r2SCAN on r2SCAN+rVV10 geometries gives one triplet O2 molecule in a-GeSe2 (at one cell's bottleneck, in a ring of 10 Ge and 10 Se atoms, centred 2.5 Å from the nearest atom of the undisturbed glass, closest contact O to Se 2.89 Å) (remark: not checked against measurements; a learned potential made the glass; the search can miss sites where the gas takes an electron or reacts; the top is approximate, as no saddle converged) an activation energy of permeability (peak of the lowest-barrier path across the glass, gas-phase reference) of 0.44 eV and a bottleneck energy of the easiest diffusion path through the glass, relative to the most stable site of 0.49 eV.
r2SCAN+rVV10//rev-vdW-DF2 predicts that the reaction Ni(iPr-amd)2* + H* → Ni(iPr-amd)* + HiPr-amd* on Ni/Si-terminated NiSi(111) precovered with 2.6 H per nm² (1.54 nm² cell, HiPr-amd: N,N'-diisopropylacetamidine, iPr-amd: N,N'-diisopropylacetamidinate) (remark: the same calculation in rev-vdW-DF2 missed its lab check on clean surfaces' barriers; the layer rearranges into a higher form than its reference, and a lower one may exist; a lower path may have been missed) has an activation energy Ea (reference: reactants adsorbed separately) of 0.74 eV.
r2SCAN-D4/SMD//B3LYP-D4 predicts that the aqueous cleavage of the Sn-O bond of Sn(OH)F2-OSn(OH)3 (a cluster model of SnO2) by acid hydrolysis with H3O⁺ (3 further explicit waters, etchant at 1 mol/L, hydrolysis) (remark: this method missed its lab check; includes the metal's uptake of water; the metal may hold too few waters; forms with a further bridge, which can be much lower, were left out) has a ΔG of the reactant complex vs. separated reactants (25 °C) of -142.3 kJ mol⁻¹, an activation free energy ΔG‡ for breaking the Sn-O bond at 25 °C (referenced to infinitely separated reactants) of -79.6 kJ mol⁻¹ and a product-complex free energy at 25 °C, referenced to the free reactants of -107.5 kJ mol⁻¹.
DD-r2SCAN + one-dimensional multiphonon theory with HSE06 coupling predicts that a C vacancy paired with a B dopant on a C site in 4H-SiC (No. 186) (kk configuration on C sites, total magnetic moment 1 μ_B for q = 0 and 0 μ_B for q = -1) (remark: a lower electronic state was found; such values missed their lab check badly, and real capture can be far faster) has a σn(T = 300 K) for direct multiphonon capture of an electron at a defect of charge 0 of 1e-17 cm².
r2SCAN+rVV10 gives In/Y co-substituted wurtzite AlN with cation-site fractions of 12.5% In and 12.5% Y (zero stress, single Al36In6Y6N48 SQS, lowest-energy unconstrained switching path found, 48 f.u. reversed) a volume per cation at the transition state of 24.04 Å^3, an axial ratio c/a at the transition state of 1.614 and a calculated energy band gap (at the transition state) of 2.9 eV.
HSE06 hybrid DFT gives an added O atom (bonded to 2 Si at 1.61 to 1.62 Å with an angle of 152°; 1.4 Å into the amorphous SiO2 from the Si/SiO2 interface at the channel's upper face) at interstitial O (charge 0; 1.4 Å into the amorphous SiO2 from the Si/SiO2 interface at the channel's upper face) in a stack of HfO2-on-SiO2 dielectric stack on the (001) surface of silicon (remark: one small model of the interface; atoms move off their sites) a q_IAO(O) in the ground state of -0.91 e.
r2SCAN meta-GGA predicts that Mn solute in V2N (No. 162) (Δμi ≤ 0 and vacancy E_f ≥ 0 as the only bounds on the rich limits, no limits from other compounds) (remark: this method missed its lab check) has an equilibrium Ea for V-vacancy-assisted diffusion from the ground-state site, V-rich of 5.10 eV and an activation energy for V-vacancy-mediated diffusion at equilibrium under N-rich conditions, referenced to the most stable site of 3.45 eV.
rev-vdW-DF2 gives the reaction Sc(Me-amd)3(g) + 3/2 [AlH(CH3)2]2(g) → Al3Sc(s) + 3 CH3CHNCH3(g) + 3/2 C2H4(g) + 3 HCN(g) + 3 H2(g) + 3 CH4(g) (Me-amd: N,N'-dimethylacetamidinate) (remark: this method missed its lab check, putting depositions too far uphill) a free energy change of the reaction at 300 °C, 1 bar of each gas of -0.52 eV.
harmonic transition-state theory on rev-vdW-DF2 gives the elementary step SiCl2F2* → SiCl2F* + F* on RuSi(110) (CsCl structure, Ru/Si termination) precovered with 12.3 F nm⁻² (0.97 nm² of surface per periodic cell) (remark: this method missed its lab check on clean surfaces' barriers; the surface itself rearranges; the layer rearranges into a lower form than its reference; the layer has a lower arrangement that the search missed; counts from the reactant's rearranged layer; may include a further rebuilding of the surface; only an estimate, as no saddle converged) a decadic logarithm of the forward rate coefficient in s⁻¹ at 200 °C of -13.1, a decadic logarithm of the forward rate coefficient in s⁻¹ at 300 °C of -8.9 and a decadic logarithm of the forward rate coefficient in s⁻¹ at 400 °C of -6.0.
harmonic transition-state theory on r2SCAN+rVV10//rev-vdW-DF2 gives the reaction Cu(vtms)* → Cu* + vtms* on Al/Cu-terminated η2-CuAl(001) (axes b < c < a) (vtms: vinyltrimethylsilane, SiC5H12) (remark: the same calculation in rev-vdW-DF2 missed its lab check on barriers; DFT didn't follow the whole path) a decadic logarithm of the forward rate coefficient in s⁻¹ at 200 °C of 6.8, a decadic logarithm of the forward rate coefficient in s⁻¹ at 300 °C of 7.8, a decadic logarithm of the forward rate coefficient in s⁻¹ at 400 °C of 8.4 and a log10 of the reverse rate constant in s⁻¹ at 300 °C, per site at unit coverages of 10.1.
rev-vdW-DF2//r2SCAN+rVV10 gives SiH3(NMe2) adsorbed on amorphous Si3N4 with 4.3 F and 4.3 NH per nm² (adsorbed as the whole molecule, 0.86 per square nanometre) (remark: not checked against measurements; one small patch, and a learned potential made the glass; the surface is metastable, as it has a lower form) an adsorption energy E_ads (negative = exothermic) of -0.64 eV.
TASK on r2SCAN geometries predicts that 3C-SiC:O (F-43m, [O] = 1.5×10²¹ cm⁻³, 3.12% of C sites) (neutral dopants in a periodic supercell, lattice constants fixed at the undoped r2SCAN values, 3m site symmetry, without SOC) (remark: not checked against measurements; another form is close in energy, and other methods may prefer it) has an Ω_cell × rms electron–dopant matrix element Mkk′ for k and k′ 1.44 Å⁻¹ apart at 0.00 eV from the band edge of 150 eV Å³.
HSE06 hybrid DFT gives a Zn dopant on an Al site paired with a Mg dopant on an Al site in alpha-Al2O3 (No. 167) (lowest-energy configuration for each charge state) (remark: not checked against measurements) a defect relaxation volume for q = 0 of 9.0 Å^3.
r2SCAN meta-GGA gives an In atom (with a share of the trapped electrons; neighbours O at 2.06, 2.20 and 2.30 Å; nearest metal Zn at 2.64 Å; 3.51 Å from the defect) at interstitial H (charge -1; as a hydroxyl; nearest metals Ga at 2.6 Å, Ga at 2.7 Å, In at 2.9 Å, Ga at 3.0 Å and Ga at 3.4 Å) in amorphous InGaZnO4 (remark: not checked against measurements; a learned potential made the glass; metals trap two of the electrons, and in HSE06 such forms are almost never as stable as charge +1; includes a lasting rearrangement of the glass; without the cell's charged background, about 0.2 eV higher per unit of positive charge; with the core hole its sign may differ) an initial-state contribution to the In 1s binding energy shift from the average over In atoms in the defect-free film of 0.30 eV and an initial-state In 1s core-level shift (CLS) from the same atom's binding energy in the pristine structure of 0.14 eV.
r2SCAN+rVV10 gives wurtzite ZnO with 25% Cd on the cation sublattice ((0001) layer biaxially strained by -3%, one Zn36Cd12O48 quasirandom cell, no configurational averaging) (remark: this method missed its lab check) a high-frequency dielectric constant perpendicular to the c axis of 5.07 and an out-of-plane optical dielectric constant (parallel to c) of 5.28.
HSE06 hybrid DFT predicts that Pt on Ga's site in zinc-blende GaAs (F-43m) (charge +1, spin 1, about Cs symmetry, nucleus: As with 4 Ga at 2.45 to 2.46 Å, 6.2 Å from the atom with the most spin, mean of 2 alike, the higher in isotropic coupling's size of 2 such) (remark: the ground state is unsure; sensitive to the k-mesh; the isotropic part lacks core polarization; in a test radical the isotropic part was over 25% off the all-electron value) has a ⁷⁵As isotropic hyperfine coupling constant a_iso of 22.3 MHz and a b(⁷⁵As) (anisotropic hf term, A∥ = a + 2b) of 4.77 MHz.
LAK + defect scattering theory predicts that O at a vacancy of Cu near Cu on Al's site in Cu2Al3 (No. 164) (replacing one 1a Al atom) (remark: not checked against measurements) has an average residual resistivity per at.% over crystal directions, dilute limit of 32.5 μΩ cm per at.%.
HSE06 hybrid DFT gives a Sn dopant on a P site in InAlP2 (No. 115) (remark: not checked against measurements) an emission FWHM at room temperature for electron capture in charge state 0 of 0.29 eV.
r2SCAN+rVV10 on r2SCAN geometries gives an extra Ir atom in amorphous SiOₓ with x = 1.5 (charge +1, mean over cells) (remark: not checked against measurements; the glass is a bond-switching model; a lower path may be missing) a migration energy barrier to a distance of 10 Å, referenced to the lowest site of 4.57 eV.
PBE0-D3(BJ) on r2SCAN+rVV10 geometries predicts that the reaction Si-CH3 + H2S → Si-SH + CH4 of one molecule with one Si-CH3 bond in porous carbon-doped oxide (SiCOH) with a methyl-to-silicon ratio of 2:3 (Si27C18O45H54 supercell) (attack at the Si of one SiO3C1 unit, 1.84 Å bond picked for low saddle-point energy, leaving C attached to 3 H and 1 Si at 111°, 111° and 112° to this bond) (remark: the same calculation in r2SCAN+rVV10 missed its lab check on reaction energies; the glass is a bond-switching model) has an E(reacted glass) + E(gas-phase by-product) − E(pristine glass) − E(gas-phase reactant) of -0.67 eV.
ωB97M-V/SMD//B3LYP-D4 predicts that the aqueous oxidation of the Si-Si bond of SiF3-SiH2CH3 (a cluster model of carbon-doped silicon) by HO2⁻ (3 further explicit waters, etchant at 1 mol/L, multistep oxidation) (remark: this method missed its lab check) has a ΔG of the reactant complex vs. separated reactants (25 °C) of 15.0 kJ mol⁻¹, a ΔGIM relative to the sum of the isolated reactants (adduct intermediate, T = 25 °C) of -46.3 kJ mol⁻¹, a G(TS2) − G(separated reactants) at 25 °C (TS2: Si–O formation, Si–Si and O–O cleavage) of -9.1 kJ mol⁻¹ and a product-complex free energy at 25 °C, referenced to the free reactants of -614.1 kJ mol⁻¹.
r2SCAN on HSE06 geometries predicts that Sc on Hf's site next to Si on Hf's site in monoclinic HfO2 (P21/c) (charge -2, spin 1/2, about C1 symmetry) has a total spin population on the Hf atoms of 0.05 electrons, a total spin population on the O atoms of 0.34 electrons, a total spin population on the Sc atoms of 0.00 electrons and a total spin population on the Si atoms of 0.61 electrons.
HSE06 hybrid DFT predicts that a W dopant on a Hf site in HfSiO4 (No. 141) has a ZPL position for hole capture by a center of charge 0 of 4.03 eV, a Franck–Condon relaxation energy on hole trapping by the 0 charge state of 1.49 eV, an average vibrational quantum for hole capture by a center of charge 0 of 66 meV, a lower bound on the Huang–Rhys factor S for hole capture in charge state 0 of 22.6, a classical hole capture barrier from the configuration coordinate diagram (initial charge 0) of 1.07 eV and a PL peak position for radiative hole capture by the 0 charge state of 2.53 eV.
HSE06 hybrid DFT gives a Ga dangling bond (backed by three N) with added OH near the interface of HfO2 on GaN(0001) (HfO2/GaN interface 1, gallium-polar (0001) orientation of the GaN, 0.7 Å into the GaN) (remark: one site in one model; the site was built around H, so may be tight; a lower structure may be missing; the passivant also bonds to other atoms; its depth differs with its charge; not checked against measurements) a binding energy (positive if bound) relative to a free OH radical, charge 0 before and after of 4.80 eV, an OH binding energy (positive = bound), free-radical reference, Fermi level at the top of the GaN valence band of 1.92 eV, an Eb (>0 bound, free OH radical reference) at midgap EF of GaN of 3.52 eV and a binding energy (bound if positive) w.r.t. the free OH radical, n-type limit with EF at the CBM of GaN of 4.80 eV.